DFT results

Formula & Symmetry & Case & Functional & Remark & Result \\
\hline
HCHO adsorbed on the (0001) face of ruthenium after preadsorption of 1.9 C5H4CH3 groups per nm² & - & surface cell area 1.59 nm² & optB88-vdW//rev-vdW-DF2 & the same calculation in rev-vdW-DF2 missed its lab check on clean surfaces & adsorption energy E_ads (negative = bound) -1.34 eV \\
clean (111) surface of palladium & - & surface Pd atom (bonded to H and 9 Pd; level with the adsorbate-free surface's top heavy atom; one of 3 alike) beside the adsorbed product of the step N2H4 → NHNH2* + H* (N2H4 dissociates at a bond to H), at a coverage of 0.95/nm² & r2SCAN+rVV10 & the product may have lower forms & d(Pd–H) 1.80 Å; shortest Pd–Pd bond length 2.73 Å; longest Pd–Pd bond length 2.81 Å \\
first intermediate in the aqueous cleavage of the B-O bond of B(OH)2-OSi(OH)3 (a cluster model of borosilicate glass) by acid hydrolysis with H3O⁺ & - & 2 further explicit waters, etchant at 1 mol/L, associative path; at this point: adduct & B3LYP-D4/C-PCM & - & internuclear distance of the scissile B–O bond to the leaving group 1.422 Å \\
H3PO4-induced rupture of the Zn–O bond of Zn(OH)(H2O)2–OSn(OH)3 in aqueous medium (cluster representing an oxide of In, Ga, Zn or Sn, like IGZO or ITO) & - & with 3 extra explicit water molecules and 1 M etchant, route where the new group first attaches to the metal & B3LYP-D4/C-PCM & this method missed its lab check; the metal has fewer neighbors than in many solids, so may react far more easily than its film; the metal may hold too few waters; ωB97M-V's barriers on metals are below measured ones; forms with a further bridge, which can be much lower, were left out & G(top) − G(bottom) at 25 °C for the two points that set the ωB97M-V barrier 15.2 kJ/mol \\
amorphous InGaZnO4 surface with 6.9 OH groups per nm² & - & band of the Ga-O stretch of O bonded to Ga, In and Zn (mixed with the Zn-O stretch of O bonded to two Ga and two Zn; one mode per cell) at the reacting site before the step O-H* + O-ZnEt* → (O)2Zn* + C2H6 (earlier: ZnEt2 binds at O-H and loses Et as C2H6), cell area 1.2 nm² & r2SCAN+rVV10 & such values missed their lab check in r2SCAN+rVV10; one small patch, and a learned potential made the glass; less sure, as it couples to atoms that were held & harm. freq. 523 cm^-1; harmonic freq. (deuterated, H → D) 530 cm^-1 \\
reaction Pt(CH3)3(Cp)* + H* → Pt(CH3)3* + CpH* on Pt(111) & - & - & harmonic transition-state theory on rev-vdW-DF2 & this method missed its lab check on barriers; only an estimate, as no saddle converged & log10 of the site-normalized forward rate constant in s⁻¹ at unit coverages, 200 °C 6.8; log10 of the site-normalized forward rate constant in s⁻¹ at unit coverages, 300 °C 8.1; log10 of the site-normalized forward rate constant in s⁻¹ at unit coverages, 400 °C 8.9; base-10 logarithm of the per-site reverse rate constant in s⁻¹ at 300 °C and unit coverages -9.5 \\
rhombohedral lanthanum aluminium oxide & - & Mg_Al-Si_Al, ground-state configuration in each charge state & HSE06 hybrid DFT & rough, as the host's stress is far from linear; not checked against measurements & pressure coefficient of ε(+2/+1) − EV -8 meV/GPa; linear pressure coefficient of E_CBM − ε(+2/+1) -1 meV/GPa \\
AlSb (aluminium antimonide) & F-43m, No. 216 & fully relaxed (111)[1-10] shear deformation & RPBE & - & true shear stress τ at γ = 21% 4.08 GPa; true shear stress τ at γ = 24.5% 4.36 GPa; true shear stress τ at γ = 28% 4.44 GPa; true shear stress τ at γ = 31.5% 4.34 GPa \\
In-Ga-Zn oxide (amorphous, 2:3:1 metal atomic ratio) & - & Ga atom (bonded to 5 O; 3.88 Å from the defect) at an O vacancy holding one H (charge +1; as H on metal; the missing O was bonded to 1 In, 1 Ga and 2 Zn; nearest metals Zn at 1.9 Å, Zn at 2.0 Å, Ga at 2.1 Å, In at 2.4 Å and In at 3.3 Å) & HSE06 on r2SCAN geometries & such values missed their lab check; a learned potential made the glass; the sign means little, as η is near 1 & ⁷¹Ga quadrupole coupling constant (C_Q) -11.1 MHz \\
aqueous [Ir(C3H4N2)(OH)(H2O)4]²⁺ ion & - & octahedral, singlet, ligand bound by 1 ring N, protonated at ring N; ligand, in any protonation state: imidazole & B3LYP-D4/C-PCM with no outer waters & - & bond distance d(O–H) for the H with the most positive atomic charge 0.975 Å; zero-point energy 501.3 kJ/mol; CN(Ir) 6 \\
cubic yttrium sesquioxide & - & Al_Y-Hf_Y, charge state -1, Y site with 6 O neighbours at 2.25–2.33 Å and Y site with 6 O neighbours at 2.28 Å & r2SCAN meta-GGA & such values missed their lab check, which had only other elements & Y 3d EB(defective) − EB(pristine) in the initial-state picture for an atom 3.0 Å from the defect centre 0.05 eV; Y 3d EB(defective) − EB(pristine) in the initial-state picture for an atom 3.3 Å from the defect centre -0.36 eV; Y 3d EB(defective) − EB(pristine) in the initial-state picture for an atom 3.8 Å from the defect centre -0.08 eV; Y 3d EB(defective) − EB(pristine) in the initial-state picture for an atom 4.0 Å from the defect centre -0.57 eV; Y 3d EB(defective) − EB(pristine) in the initial-state picture for an atom 4.5 Å from the defect centre -0.15 eV; Y 3d EB(defective) − EB(pristine) in the initial-state picture for an atom 4.9 Å from the defect centre -0.42 eV \\
the transition state for diffusion of F into the Si-terminated TaSi2(10-12) surface & - & the most weakly bound atom of an adsorbed layer of 4.9 F atoms/nm² (5 per cell), with the others left on the surface, between its most stable site on the surface and that up to 2.15 Å deep & rev-vdW-DF2 & - & signed vertical distance of F above the clean slab's top atoms -1.45 Å; nearest-neighbor F–Si distance 1.72 Å; nearest-neighbor F–Ta distance 2.14 Å; distance between F and its nearest F neighbour in the adsorbed layer 4.09 Å; AIM atomic charge q_F -0.94 e \\